DFT results

Within MGGAC, Hf2TiRh [P4/mmm] (on the lattice of Hf2MnRh) is found to have a calculated band gap of 0.00 eV. Within GGA-PBEsol, HfWSi [No. 69] is found to have a V/N of 15.8 Å^3/atom. Within GGA-PBEsol, CaMgRh2C2 [No. 69] (with the lattice vectors of CaMgRh2N2) is found to have an average nearest-neighbor distance of 2.029 angstrom and a mean bond length between the C site and its 2 nearest neighbours of 1.864 angstrom. Within r2SCAN+rVV10, AsNbO4 [I41/a] is found to have a V/N of 11.1 Å^3/atom. Ba4PbTe5 [No. 139] was studied in GGA-PBEsol, where its incompressibility equals 34 GPa. NbRu2Ti [No. 225] was studied in AM05+SOC, where its enthalpy of formation equals -0.45 eV per atom. Within r2SCAN-L, HfTa3CN3 [Pm-3m] is found to have a V/N of 11.0 Å^3/atom. Within r2SCAN+D4, Li2TlGaS4 [No. 82] is found to have a calculated Eg (direct) of 2.204 eV. Within HSE, Al5PSb4 [R3m] (at 3 GPa) is found to have a calculated Eg (direct) of 1.014 eV. Within MACE-MPA-0 (machine-learned potential), MnPb2 [I4/mcm] (+1.5% shear strain between [110] and [001]) is found to have a strain energy per atom of 0.257 meV per atom and a τ_shear of 0.224 GPa. ordered Cd0.6Hg0.4S [No. 119] was studied in GGA-PBEsol, where its calculated band gap equals 0.29 eV. CsGeSbBr6 [P312] was studied in HSE06+BSE, where its lowest direct exciton binding energy equals 1.029 eV and its EX (lowest bright state) equals 2.779 eV. Within DD-PBE0, InAl2P3 [No. 119] ((001)-plane biaxial strain: +2%, cell clamped out of plane) is found to have a calculated band gap of 2.24 eV. Within r2SCAN+SOC, LaZn4In [No. 65] is found to have an enthalpy of formation of -0.36 eV per atom. Within HSE, B11 TiAg [P4/nmm] (+1.6% uniaxial strain along [110]) is found to have a lowest zone-center optical phonon frequency (negative if imaginary) of 85.71 1/cm. Within BEEF-vdW, ZnAl2SnN4 [No. 121] is found to have an incompressibility of 159 GPa. MgCdSn2P4 [I-4] was studied in r2SCAN+SOC, where its enthalpy of formation equals -0.30 eV per atom. Within AM05, CsNO2 [Imm2] (remark: doubtful) is found to have a directionally averaged hole effective mass (harmonic mean) of 2.798 m_0. Within GGA-PBEsol, Hf2Zr4B3C [No. 5] is found to have a lowest zone-center optical phonon frequency (negative if imaginary) of 81.96 1/cm. Within CHGNet 0.3.0 (machine-learned potential), NbVB8 [No. 12] (pressurized to 6 GPa) is found to have a V/N of 8.1 Å^3/atom. ordered Hf0.5Zr0.5S2 [No. 10] (uniaxially strained by -2% along [010]) was studied in SevenNet-0+D3(BJ) (machine-learned potential), where its V/N equals 21.4 Å^3/atom. ScAgTe2 [No. 164] was studied in HSE06+D3, where its calculated band gap equals 0.83 eV. CsK2Rb2F5 [No. 12] (uniaxially strained by -1% along [001]) was studied in HSE, where its calculated band gap equals 7.68 eV. Within SCAN+rVV10, YNi2P2 [No. 164] is found to have an average DOS within approximately ±0.2 eV of the Fermi level of 0.674 states/eV per atom. antiperovskite Ca3SnO [No. 221] was studied in PET-OMAD-S (machine-learned potential), where its longitudinal sound velocity vl (polycrystalline) equals 5.574 km/s, its polycrystalline shear wave velocity equals 3.442 km/s and its elastic Debye temperature θD equals 404.9 K. Within LDA, Ca2SnSe2S [No. 44] (+0.75% isotropic strain within the (001) plane) is found to have a strain energy per atom of 0.992 meV per atom and an average in-plane stress (tensile positive) of 0.861 GPa. Within r2SCAN+SOC, CaCu4P2 [No. 166] (with the lattice vectors of CaCu4As2) is found to have an average DOS within approximately ±0.2 eV of the Fermi level of 0.155 states/eV per atom. Within GGA-PBEsol, Cs2Rb2BeAsP [No. 160] (+0.75% isotropic strain within the (0001) plane) (remark: doubtful) is found to have a static dielectric constant κ of 9.3. RbLi2Bi [No. 160] was studied in HSE (remark: doubtful), where its calculated Eg (direct) equals 0.523 eV. Within GGA-PBEsol, CdHgZn2Te4 [No. 82] is found to have an incompressibility of 46 GPa. Within PET-OMAD-S (machine-learned potential), B1 indium monoselenide (uniaxially strained by +2% along [001]) (remark: without LO-TO splitting) is found to have a highest-frequency Γ mode without LO–TO splitting of 109 1/cm. When unstrained InSe (γ (3R), R3m) is measured, the highest zone-centre phonon is 225 cm⁻¹ (single crystal, A1 nonpolar mode, Raman scattering). Within MACE-MPA-0 (machine-learned potential), Ru3Cu2Al5 [No. 123] is found to have a c44 of 90.55 GPa, a Voigt-Reuss-Hill Poisson ratio ν_VRH of 0.266, a longitudinal sound velocity vl (polycrystalline) of 6.258 km/s, a polycrystalline shear wave velocity of 3.536 km/s and an elastic Debye temperature θD of 492.2 K.